NbO$_2$ (space group #14)
functional: r2SCAN+rVV10
frequency of the lowest-lying optical mode: 119 cm-1
frequency of the highest optical mode at the Γ point (LO–TO splitting included): 773 cm-1

BaI$_2$ (space group #225)
functional: r2SCAN+rVV10
frequency of the lowest-lying optical mode: 82 cm-1
maximum vibrational wavenumber: 121 cm-1

NaICl$_4$ (space group #140)
functional: r2SCAN+rVV10
frequency of the lowest-lying optical mode: 59 cm-1
frequency of the highest optical mode at the Γ point (LO–TO splitting included): 310 cm-1
Na vibrational wavenumber (in phase with its own images): 115 cm-1

MoTeO$_6$ (space group #148)
functional: r2SCAN+rVV10
frequency of the lowest-lying optical mode: 167 cm-1
frequency of the highest optical mode at the Γ point (LO–TO splitting included): 931 cm-1